Calculated properties

amorphous indium gallium zinc oxide with an atomic ratio of In:Ga:Zn = 1:1:2, Ga atom (neighbours O at 1.82, 1.83, 1.85 and 1.85 Å; nearest metal Zn at 2.99 Å), pristine, quenched model 8; LAK ΔSCF on r2SCAN geometries (remark: not checked against measurements; a learned potential made the glass); Ga 2p binding energy relative to the average for gallium in the defect-free film: -0.30 eV
non-crystalline In-Ga oxide of metal composition In:Ga = 2:1, Ga atom (neighbours O at 1.86, 1.90, 1.94, 2.07 and 2.08 Å; nearest metal Ga at 3.15 Å), pristine, quenched model 4; LAK ΔSCF on r2SCAN geometries (remark: not checked against measurements; a learned potential made the glass); Ga 2p binding energy relative to the average for gallium in the defect-free film: 0.42 eV
non-crystalline Ga-Zn oxide of metal composition Ga:Zn = 2:1, Ga atom (neighbours O at 1.82, 1.84, 1.90 and 1.94 Å; nearest metal Zn at 2.84 Å; 3.3 Å from the defect) at interstitial H (charge +1; as a hydroxyl; nearest metals Ga at 2.3 Å, Ga at 2.6 Å, Ga at 2.7 Å, Ga at 3.1 Å and Ga at 3.3 Å); LAK ΔSCF on r2SCAN geometries (remark: not checked against measurements; a learned potential made the glass; includes a lasting rearrangement of the glass; without the cell's charged background, about 0.2 eV higher per unit of positive charge); Ga 2p binding energy relative to the average for gallium in the defect-free film: 0.28 eV
non-crystalline Ga-Zn oxide of metal composition Ga:Zn = 5:1, Ga atom (with a share of the trapped electrons; neighbours O at 1.84, 1.91 and 1.94 Å; nearest metal Ga at 2.40 Å; 3.2 Å from the defect) at interstitial H (charge -1; as a hydroxyl; nearest metals Ga at 2.5 Å, Ga at 2.8 Å, Ga at 2.8 Å, Ga at 2.8 Å and Zn at 3.2 Å); HSE06 ΔSCF on r2SCAN geometries (remark: not checked against measurements; a learned potential made the glass; metals trap two of the electrons; without the cell's charged background, about 0.2 eV higher per unit of positive charge); Ga 2p binding energy relative to the average for gallium in the defect-free film: -0.44 eV
non-crystalline Ga₂O₃, Ga atom (neighbours O at 1.82, 1.88, 1.88, 1.99 and 2.18 Å; nearest metal Ga at 2.79 Å), pristine, quenched model 7; r2SCAN ΔSCF (remark: not checked against measurements; a learned potential made the glass); Ga 2p binding energy relative to the average for gallium in the defect-free film: -0.25 eV
amorphous indium gallium zinc oxide with an atomic ratio of In:Ga:Zn = 3:1:1, Ga atom (with a share of the trapped electrons; neighbours O at 1.88, 1.89 and 2.01 Å; nearest metal In at 2.80 Å; 1.45 Å from the defect) at an O vacancy (charge 0; the missing O was bonded to 2 In, 1 Ga and 1 Zn; nearest metals Ga at 1.4 Å, In at 2.0 Å, In at 2.2 Å, Zn at 2.6 Å and Ga at 3.2 Å); LAK ΔSCF on r2SCAN geometries (remark: not checked against measurements; a learned potential made the glass; it may ionize in a larger cell); Ga 2p binding energy relative to the average for gallium in the defect-free film: -0.69 eV
amorphous In-Ga-Zn oxide (In:Ga:Zn = 2:3:1), Ga atom (with a share of the trapped electrons; neighbours O at 1.88, 1.91 and 1.95 Å; nearest metal In at 2.65 Å; 1.81 Å from the defect) at an O vacancy (charge 0; the missing O was bonded to 1 In and 2 Ga; nearest metals In at 1.3 Å, Ga at 1.8 Å, Ga at 2.4 Å, In at 3.3 Å and Zn at 3.5 Å); LAK ΔSCF on r2SCAN geometries (remark: not checked against measurements; a learned potential made the glass); Ga 2p binding energy relative to the average for gallium in the defect-free film: -0.45 eV
amorphous In-Ga-Zn oxide (In:Ga:Zn = 1:3:2), Ga atom (neighbours O at 1.83, 1.84, 1.85 and 1.85 Å; nearest metal Zn at 2.90 Å; 2.33 Å from the defect) at an O vacancy (charge +2; the missing O was bonded to 1 In, 2 Ga and 1 Zn; nearest metals In at 2.0 Å, Ga at 2.3 Å, Zn at 2.4 Å, Ga at 2.4 Å and In at 2.7 Å); HSE06 ΔSCF on r2SCAN geometries (remark: not checked against measurements; a learned potential made the glass; includes a lasting rearrangement of the glass; without the cell's charged background, about 0.2 eV higher per unit of positive charge); Ga 2p binding energy relative to the average for gallium in the defect-free film: 0.20 eV
Al₀.₂₅Ga₀.₇₅N with Si₃N₄ films on its polar faces, Ga atom (bonded to 1 H at 1.55 Å and 3 N at 1.98 to 1.99 Å; bonded to the added H; 0.7 Å into the Al0.25Ga0.75N from the interface at the metal face (0001) of Al0.25Ga0.75N) at interstitial H (charge -1; 0.9 Å into the amorphous Si3N4 from the interface at the metal face (0001) of Al0.25Ga0.75N) in a stack; HSE06 ΔSCF (remark: atoms' shifts narrowly missed their lab check; one small model of the interface; a bond of the stack has broken); Ga 2p core-level shift (CLS) referenced to the same atom in the defect-free cell: -0.71 eV
non-crystalline Ga-Zn oxide of metal composition Ga:Zn = 1:1, Ga atom (neighbours O at 1.83, 1.86, 1.86 and 1.87 Å; nearest metal Ga at 2.91 Å; 2.4 Å from the defect) at interstitial H (charge +1; as a hydroxyl; nearest metals Ga at 2.4 Å, Zn at 2.4 Å, Ga at 2.7 Å, Ga at 2.7 Å and Zn at 2.9 Å); r2SCAN ΔSCF (remark: not checked against measurements; a learned potential made the glass; includes a lasting rearrangement of the glass; without the cell's charged background, about 0.2 eV higher per unit of positive charge); Ga 2p binding energy relative to the average for gallium in the defect-free film: 0.50 eV
a-Al₂O₃ on a-InGaZnO₄, Ga atom (bonded to 4 O at 1.89 to 2.01 Å and 1 S at 2.24 Å; bonded to the added S; 0.7 Å into the amorphous InGaZnO4 from the interface) at an O vacancy with added S (charge 0; 2.6 Å into the amorphous InGaZnO4 from the interface) in a stack; PBEsol ΔSCF on HSE06 geometries (remark: atoms' shifts narrowly missed their lab check; one small model of the interface); Ga 2p core-electron binding energy shift (ΔCEBE), zeroed at the interior average of the amorphous InGaZnO₄ film without the defect: -0.12 eV; initial-state Ga 2p CLS vs. the mean line of the defect-free a-InGaZnO₄ interior: 0.02 eV; core-hole screening part of the gallium 2p XPS peak shift from the mean position inside the defect-free amorphous InGaZnO₄ layer: -0.14 eV